First-principles data

[RPA@r2SCAN] Mo₃Cr₃Ge₂ in R32: energy relative to the composition-weighted average of Cr₃Ge and Mo₃Ge in their Pm3̄n forms = 23.67 meV atom⁻¹